DFT results

compound & space group & case & functional & remark & result \\
\hline
Pt$_{2}$CoPdNi$_{4}$Si$_{4}$ & Pmm2 & - & DFT (LDA) & - & density of states within about 0.4 eV of the Fermi level 0.358 states/eV per atom \\
CaFeNiSi$_{2}$ & I$\bar{4}$m2 & - & OFR2 & - & density of states within about 0.4 eV of the Fermi level 0.552 states/eV per atom \\
Fe$_{5}$PtPdNi & Amm2 & - & DFT-r2SCAN & - & density of states within about 0.4 eV of the Fermi level 0.696 states/eV per atom; spin polarisation near the Fermi level -62.11 %; largest spin moment on one atom 2.981 μB \\
Ge5Si5C4 & R3m & at 8 GPa & DFT-r2SCAN & - & density of states within about 0.4 eV of the Fermi level 0.173 states/eV per atom \\
Hg$_{6}$S$_{2}$SeTe$_{3}$ & C2/m & keeping the Pb$_{6}$S$_{2}$SeTe$_{3}$ lattice & TM & - & density of states within about 0.4 eV of the Fermi level 0.535 states/eV per atom \\
Fe$_{3}$AlSiGe & P4mm & - & DFT-r2SCAN & - & density of states within about 0.4 eV of the Fermi level 0.602 states/eV per atom; energy relative to the P4/mmm order -6.614 meV/atom \\
PbGe$_{14}$Si & P3m1 & under 1 GPa & DFT (LDA) & - & density of states within about 0.4 eV of the Fermi level 0.101 states/eV per atom \\
Ta$_{5}$Al$_{3}$ & I4/mcm & keeping the Ta$_{5}$Ga$_{3}$ lattice & DFT-r2SCAN & doubtful: the average over energy may be far from the value at the Fermi level itself, and can even change the other way & density of states within about 0.4 eV of the Fermi level 0.609 states/eV per atom \\
V$_{11}$Co & Immm & +2.4% uniaxial deformation along [001] & DFT (LDA) & - & density of states within about 0.4 eV of the Fermi level 1.308 states/eV per atom \\
AgIn8Bi2 & C2/m & -3.6% biaxial strain in the (100) plane & vdW-DF-cx & - & density of states within about 0.4 eV of the Fermi level 0.454 states/eV per atom \\
TaW$_{3}$Mo$_{4}$Ru$_{4}$Pt$_{4}$ & Immm & -1.5% isotropic strain within the (001) plane & DFT-HSE06 & - & density of states within about 0.4 eV of the Fermi level 0.468 states/eV per atom; mean in-plane stress, positive in tension -9.003 GPa \\
La$_{3}$Rh$_{2}$ZnGa$_{2}$ & Imm2 & - & optB88-vdW & - & density of states within about 0.4 eV of the Fermi level 0.766 states/eV per atom \\